[r²SCAN molecular dynamics] Ru(0001), with a full layer of H in fcc hollows, recoil ejection of Ru from the surface, 0 K, 1.01 nm² cell, one trajectory: Ru kicked outward along the normal with 8.639 eV, 9 Ru-Ru and 3 Ru-H bonds to the surface, 1.04 Å below the topmost atom: force on Ru at 139.39 fs (positive back toward the surface) = 0.91 eV/Å, force on Ru at 185.59 fs (positive back toward the surface) = 0.29 eV/Å